1. IrTiZn2(110) slab (F-43m, cubic), 10.8 Å thick: HSE (remark: doubtful: the cell's symmetry or starting geometry may have kept it from a lower structure) work function 4.42 eV
2. Fe11Co2Pt2Ni (Pmm2), neutral Fe vacancy (next to 8 Fe), 32-atom cell: GGA-PBEsol density of states within about 0.4 eV of the Fermi level 0.932 states/eV per atom, spin polarisation near the Fermi level -56.45 %, net spin moment of the cell 67.32 μB, largest spin moment on one atom 2.860 μB
3. Al2Au2Sr(100) slab (P4/nmm, tetragonal), 8.9 Å thick: WC (remark: doubtful: it includes the strain energy of another functional's geometry) surface energy 1.15 J/m²
4. Au3Ca2Sr(101) slab (P4/mmm, tetragonal), 6.9 Å thick: GGA-PBEsol work function 3.16 eV
5. Ba3Mg2(110) slab (P4/mmm, tetragonal), 6.0 Å thick: MACE-MPA-0 (machine-learned potential) surface energy 0.30 J/m²
6. CsCuS (Cmcm, orthorhombic): HSE energy of formation -0.90 eV per atom
7. O4TiV(001) slab (Pmma, orthorhombic), 9.4 Å thick: r²SCAN density of states within about 0.2 eV of the Fermi level 0.306 states/eV per atom, spin polarisation near the Fermi level 100 %, largest spin moment on one atom 0.922 μB
8. CaGe2IrMn(100) slab (I-4m2, tetragonal), 6.0 Å thick: PBEsol+DMFT largest lasting moment of a d shell in the paramagnet 3.511 μB, largest instantaneous moment of a d shell 3.650 μB
9. S3SeSn2 (C2, monoclinic): r2SCAN0 theoretical widest gap near the Fermi level 3.721 eV, theoretical gap between filled and empty levels 3.721 eV
10. Ca3La6BC2Sn3 (C2/m): GGA-PBEsol volume 26.7 Å³ per atom
11. Y6PdBi2 (P-62m), (10-10) surface, 7.2 Å film: HSE12s density of states within about 0.2 eV of the Fermi level 0.889 states/eV per atom
12. Bi2PbPo4 (R-3m, rhombohedral): rVV10 shear modulus (Hill average) 19.58 GPa, Young's modulus (Hill average) 49.97 GPa, elastic constant C11 64.20 GPa, elastic constant C12 19.50 GPa, elastic constant C13 28.85 GPa, elastic constant C33 51.92 GPa
13. MgSn4Te5 (R-3m, rhombohedral): GGA-PBEsol energy of formation -0.39 eV per atom
14. AgBGeO4 (I-4), (100) surface, 12.1 Å film: GGA-PBEsol theoretical band gap 1.34 eV
15. Au3CuNi2Sn6 (P-3m1, trigonal), neutral Cu antisite on the Au site (next to 1 Cu, 1 Ni and 6 Sn), 36-atom supercell: r²SCAN mean outward shift of the defect site's first shell of neighbours -0.077 Å, largest shift of a host atom 0.088 Å
16. RbS2Sb(010) slab (P-1, triclinic), 9.2 Å thick: MACE-MPA-0 (machine-learned potential) surface energy 0.22 J/m²
17. GeSc2(001) slab (P4/nmm, tetragonal), 7.4 Å thick: HSE density of states within about 0.2 eV of the Fermi level 0.192 states/eV per atom
18. Se2V, 2D sheet: DFT-LDA (remark: doubtful) work function 5.75 eV
19. IrCo4Ag3 (P3m1), (11-20) surface, 6.7 Å film: HSE theoretical band gap 0.00 eV
20. La2O6RuSr (R-3, rhombohedral), N substitutional on O, 1 out of 24: GW (G₀W₀@r2SCAN) theoretical widest gap near the Fermi level 1.262 eV, theoretical gap between filled and empty levels 1.262 eV
21. AuIn3Rh2Y3 (P31m, trigonal), neutral Au antisite on the Rh site, relative to the pure elements, supercell of 27 atoms: TPSS (remark: doubtful: it includes the strain energy of another functional's geometry) defect formation energy -0.31 eV
22. InGeGaTe3 (P3m1), neutral Te vacancy (next to 3 Ga and 3 In), 24-atom cell: HSE density of states within about 0.4 eV of the Fermi level 0.320 states/eV per atom
23. BiO2Y2 (I4/mmm, tetragonal), Hf substitutional on Bi, 1 out of 5: GGA-PBEsol substitution energy 3.19 eV
24. C2P2TiV3(11-20) slab (P3m1, trigonal), 6.1 Å thick: HSE theoretical band gap 0.00 eV
25. Ba2LiO6Pt (Fm-3m, cubic), neutral Li vacancy, 40-atom supercell: r²SCAN density of states within about 0.4 eV of the Fermi level 0.739 states/eV per atom
26. ZnO2 (Pa-3), As substituting for Zn, 1 in 16: r²SCAN net spin moment of the cell 1 μB, largest spin moment on one atom 0.058 μB
27. O3Sr2Zn (Immm, orthorhombic), neutral Zn vacancy, relative to the pure elements, supercell of 30 atoms: SevenNet-0 (machine-learned potential) defect formation energy 3.27 eV
28. Ag3CuIn8 (P422, tetragonal), neutral In vacancy, relative to the pure elements, supercell of 24 atoms: PET-OMAD-S (machine-learned potential) defect formation energy 0.69 eV
29. Au2NiZn2, thin film exposing the (001) face, slab thickness of about 11 Å, indexed in the ordered cell, Zn atoms nearest the surface replaced with Li: GGA-PBEsol mean distance to the nearest neighbour 2.561 Å, height between the outermost atoms 9.196 Å, distance from a replaced site to the nearest atom of the rest of the film 2.598 Å
30. Nb2S4Se4SnTi (C2/m, monoclinic): r²SCAN density of states within about 0.4 eV of the Fermi level 0.365 states/eV per atom
31. AsGe5La8 (I-4, tetragonal), neutral C in an interstitial position, 28-atom supercell: HSE density of states within about 0.4 eV of the Fermi level 0.465 states/eV per atom
32. Co7Ge6Zr4 (Im-3m, cubic), Pb substitutional on Ge, 1 out of 12: PET-OMat-S (machine-learned potential) substitution energy 2.20 eV